Computed values

lead(II) oxide (Pmn2_1), nanosheet, thickness 1 layer
functional: PBE+D3(BJ)
cleaving energy: 0.40 J/m²